Calculated properties

| crystal | symmetry | system | functional | remark | result |
|---|---|---|---|---|---|
| amorphous HfO2 with 6.7 F per nm² | - | C atom (bonded to 3 H and C) of intact adsorbed EtSH, coverage 0.84 per nm² | PBEsol ΔSCF on r²SCAN+rVV10 geometries | its lab check passed, but had no case like this; one small patch, and a learned potential made the glass; the surface is metastable, as it has a lower form | core-level C 1s binding energy (from the vacuum level of the adsorbate-free surface, calibrated to one measured line) 290.58 eV |
| Si-Br cleavage reaction between the OH⁻ anion and halogen-etched silicon in aqueous media (cluster model: Si(SiH3)3-Br) | - | etchant at 1 mol/L, no additional explicit waters, direct adduct-free path | ωB97M-V/C-PCM//B3LYP-D4 | this method missed its lab check; with so few waters the separated reactants lie too high, so the etchant seems too reactive | Gibbs energy of the reactant complex relative to the separated reactants (25 °C) 20.3 kJ/mol; Gibbs energy of the product complex relative to the separated reactants (25 °C) -186.0 kJ/mol |
| the gas-phase oxidative addition Ru(PF3)4 + CH4 → RuH(CH3)(PF3)4 | - | - | ωB97X-D3(BJ) | - | reaction entropy at 298 K and 1 bar -156.1 J/(mol K); zero-point contribution to the reaction enthalpy 3.1 kJ/mol |
| wurtzite AlN | P63mc | Be on Al's site next to Y on Al's site, charge 0, spin 1/2, about C1 symmetry, nucleus: Al with 4 N at 1.85 to 1.92 Å, 1.92 Å from the atom with the most spin | HSE06 hybrid DFT | the isotropic part lacks core polarization | isotropic ²⁷Al hyperfine coupling a -23.4 MHz; axial ²⁷Al hyperfine coupling b (A∥ = a + 2b) 0.59 MHz |
| amorphous indium zinc oxide with an atomic In:Zn ratio of 5:1 | - | In atom (bonded to 4 O; 3.95 Å from the defect) at interstitial H (charge -1; as H on metal; nearest metals In at 1.8 Å, In at 2.3 Å, In at 2.4 Å, In at 3.6 Å and In at 3.7 Å) | r2SCAN meta-GGA | not checked against measurements; a learned potential made the glass; usually not the lowest form at this charge; includes a lasting rearrangement of the glass; without the cell's charged background, about 0.2 eV higher per unit of positive charge; with the core hole its sign may differ | initial-state In 1s binding-energy shift (relative to its element's mean in the defect-free film) 0.21 eV; initial-state In 1s binding-energy shift (relative to the same atom without the defect) 0.03 eV |
| corundum (Al2O3) | - | complex formed by lanthanum at the aluminum position and zirconium at the aluminum position (LaAl–ZrAl), charge +2, spin 1/2, about C1 symmetry, nucleus: O with 3 Al at 1.87 to 1.94 Å, 1 O at 2.09 Å and 1 La at 2.21 Å, 2.09 Å from the atom with the most spin | DD-PBE0 on HSE06 geometries | - | isotropic ¹⁷O hyperfine coupling a -82.7 MHz; axial ¹⁷O hyperfine coupling b (A∥ = a + 2b) -63.1 MHz; quadrupole coupling eQVzz/h of ¹⁷O -5.59 MHz; net spin on the atom (in its Voronoi cell) 0.364 electrons |
| 180° wall between polar domains on the (10-10) plane of wurtzite Ga0.833La0.167N | - | IDB*-type inversion domain wall (zigzag), one random occupation of a 216-site cell | PBEsol on r²SCAN+rVV10 geometries | not checked against measurements | wall energy 198 mJ/m²; mean barrier for the wall to move one step, held flat 452 mJ/m² |
| monoclinic Ga2O3 | - | oxygen self-interstitial (O(i)), total magnetic moment 0 μB for q = 0 and 1 μB for q = -1, metastable configuration at q = 0 | HSE06 hybrid DFT | one charge is never the lowest (negative U); one vibration describes it poorly; the host also self-traps holes; from an extrapolated curve; such barriers missed their lab check, and real ones can be far lower | Marcus capture barrier (hole capture at charge -1) 0.00 eV |
| CH3CHCH2 on Ir(100) | - | - | rev-vdW-DF2 | this method missed its lab check | adsorption energy (negative if bound) -1.69 eV; formation energy (against CH4(g) and H2(g)) 1.15 eV |
| clean Ru(0001) | - | band of the scissor of NH2 bonded to two Ru (one mode per cell) at the reacting site before the step NH2* → NH* + H* (earlier: NH2 is adsorbed alone), slab model with a cell area of 1.0 nm² | rev-vdW-DF2 | not checked against measurements | infrared intensity (per cell, field normal to the surface) 29 km/mol |
| 4H-SiC | P63mc | Ge on Si's site next to Mg on Si's site, on the hexagonal site of Si and the quasi-cubic site of Si, net spin 2 μB at charge 0 and 1 μB at charge -1 | DD-r²SCAN | the pair isn't bound at some charges; such values missed their lab check | emission width at 0 K (electron capture at charge 0) 0.37 eV |
| Si(GeH3)(SiH3)(OH)-GeH3 + H2O2 reaction in water (Si–Ge bond oxidation, cluster model of SiGe) | - | microsolvated by 3 additional H2O, c(etchant) = 1 mol/L, oxidation in multiple steps | ωB97M-V/SMD//B3LYP-D4 | this method missed its lab check | electronic energy of the reactant complex relative to the separated reactants -37.0 kJ/mol; electronic energy of the first transition state relative to the separated reactants (Si-O forms and H transfer) 19.0 kJ/mol; electronic energy of the intermediate relative to the separated reactants (adduct) 16.9 kJ/mol; electronic energy of the second transition state relative to the separated reactants (Ge-O forms, Si-Ge breaks, O-O breaks and 4 H transfers) 42.5 kJ/mol; electronic energy of the product complex relative to the separated reactants -487.6 kJ/mol |
| GaAs | - | complex formed by beryllium at the gallium position and an arsenic-site vacancy (BeGa–VAs), q = +2 | r2SCAN meta-GGA | - | Bader charge of As (mean over 3 atoms 2.8 Å from the defect's centre) -1.02 e; Bader charge of Ga (mean over 3 atoms 3.8 Å from the defect's centre) 0.61 e; Bader charge of Ga (mean over 6 atoms 4.1 Å from the defect's centre) 0.68 e; Bader charge of As (mean over 2 atoms 4.3 Å from the defect's centre) -0.65 e; Bader charge of Ga (mean over 3 atoms 4.8 Å from the defect's centre) 0.67 e; Bader charge of As (mean over 3 atoms 5.4 Å from the defect's centre) -0.66 e |
| substitutional Mg on the Al site at the Σ3 (112)[1-10] symmetric tilt grain boundary of CsCl-type IrAl | - | Γ = 1/0.88 atoms/nm² | RPBE | not checked against measurements | Rice-Wang change in the work of separation per solute atom (negative if embrittling) (solute at its most stable site on either fracture surface) 0.08 eV |
| [Cu(NH3)5(H2O)]3+ in water | - | triplet state, octahedral geometry | B3LYP-D4/C-PCM with no outer waters | - | highest harmonic wavenumber 3795 cm-1 |
| amorphous indium zinc oxide with an atomic In:Zn ratio of 1:5 | - | In atom (neighbours O at 2.14, 2.17, 2.23, 2.31 and 2.34 Å; H at 1.81 Å; nearest metal Zn at 2.75 Å; 1.81 Å from the defect) at interstitial H (charge -1; as H on metal; nearest metals In at 1.8 Å, Zn at 1.8 Å, Zn at 2.8 Å, Zn at 2.9 Å and Zn at 3.0 Å) | HSE06 ΔSCF on r²SCAN geometries | not checked against measurements; a learned potential made the glass; usually not the lowest form at this charge; without the cell's charged background, about 0.2 eV higher per unit of positive charge | core-level In 3d binding-energy shift (relative to its element's mean in the defect-free film) -0.45 eV |
| amorphous In-Zn oxide (In:Zn = 2:1) | - | O atom (bonded to 4 Zn; 3.02 Å from the defect) at two interstitial H from a split H2 (charge 0; as one H on metal and a hydroxyl; the metals nearest to either H are Zn at 1.6 Å, Zn at 1.7 Å, In at 2.6 Å, Zn at 2.6 Å and In at 2.6 Å) | r2SCAN meta-GGA | such values missed their lab check; a learned potential made the glass | quadrupole coupling C_Q of ¹⁷O 1.07 MHz; field-gradient asymmetry η 0.16 |
| amorphous In-Ga-Zn-O (In:Ga:Zn = 1:3:6) | - | Ga atom (neighbours O at 1.82, 1.83 and 1.88 Å; H at 1.61 Å; nearest metal Zn at 2.91 Å; 1.61 Å from the defect) at an O vacancy holding two H (charge 0; as two H on metals; the missing O was bonded to 1 Ga and 3 Zn; nearest metals Ga at 1.6 Å, Zn at 2.1 Å, Zn at 2.2 Å, Zn at 2.7 Å and Zn at 3.4 Å) | HSE06 on r²SCAN geometries | such values missed their lab check; a learned potential made the glass | quadrupole coupling C_Q of ⁷¹Ga 8.6 MHz; field-gradient asymmetry η 0.22 |
| (01-12) facet of InF3 | - | ligand transfer F* + SiBr4 → Br* + SiFBr3, which hands Br to a top In atom (originally bonded to 6 F), in-plane supercell area: 1.17 nm2 | rev-vdW-DF2//r²SCAN+rVV10 | not checked against measurements | adsorption energy before reaction (negative if bound) -0.38 eV; reaction energy (from the separated reactants to the separated products) -1.02 eV; reaction energy (from the separated reactants to the adsorbed products, before desorption) -1.12 eV; desorption energy of the gaseous product 0.11 eV |
| gaseous CH2FCH2 | - | name: 2-fluoroethyl radical | binary-encounter-Bethe (BEB) theory on G0W0 levels//ωB97X-D3(BJ) | not checked against measurements | electron-impact ionization rate coefficient (Maxwellian electrons, kT = 2 eV) 1.1e-16 m³/s; electron-impact ionization rate coefficient (Maxwellian electrons, kT = 3 eV) 9.1e-16 m³/s; electron-impact ionization rate coefficient (Maxwellian electrons, kT = 5 eV) 6.4e-15 m³/s; electron-impact ionization rate coefficient (Maxwellian electrons, kT = 10 eV) 3.7e-14 m³/s |
| interstitial carbon close to the interface of nitridated SiO2 on the polar faces of 4H-SiC | - | 1.2 Å into the amorphous SiO2 from interface 1, the Si face, (0001), of 4H-SiC against nitrided SiO2, bonded to 1 C + 1 H at charge +2, bonded to 1 C + 1 H + 2 Si at charge -2 | TASK | one site in one model; the defect moves or rebonds away from this site; the same calculation in HSE06 missed its lab check | effective correlation energy U (charge 0) 2.35 eV; effective correlation energy U (charge -1) -0.31 eV |
| a-SiO2 carrying 1.4 free OH nm⁻² | - | ligand transfer O* + Hacnac → O-H* + acnac* (acnac = 4-iminopent-2-en-2-olate), which hands acnac to a top Si atom (originally bonded to 4 O), in-plane supercell area: 1.45 nm2 | ωB97M-V//r²SCAN+rVV10 | not checked against measurements; another Si also takes a fifth neighbour, which the equation doesn't show; one patch of a glass that a learned potential made; the site is in a strained three-membered ring; the surface is metastable, as it has a lower form | adsorption energy before reaction (negative if bound) -2.33 eV; reaction energy (from the separated reactants to the product) -1.20 eV |
| a Ga dangling bond (backed by three N) with Ge in place of the Ga near the interface of SiO2 on the polar faces of Al0.25Ga0.75N | - | 0.5 Å into the Al0.25Ga0.75N from interface 1, the metal face, (0001), of Al0.25Ga0.75N against SiO2 | HSE06 hybrid DFT | one site in one model; this method missed its lab check | isotropic Ge-73 hyperfine coupling of the atom with the most spin (charge state +1) -647.3 MHz |
| the gas-phase protolysis Ir(acac)(CO)2 + (CH3)2NNH2 → Ir(CH3N(CH3)NH)(CO)2 + Hacac | - | Hacac: acetylacetone (enol), acac: acetylacetonate | ωB97M-V//ωB97X-D3(BJ) | this method missed its lab check on transition metals' reaction enthalpies | reaction enthalpy at 298 K 66.9 kJ/mol; Gibbs energy of reaction at 100 °C and 1 bar 61.4 kJ/mol; Gibbs energy of reaction at 200 °C and 1 bar 59.9 kJ/mol; Gibbs energy of reaction at 300 °C and 1 bar 58.3 kJ/mol; Gibbs energy of reaction at 400 °C and 1 bar 56.8 kJ/mol |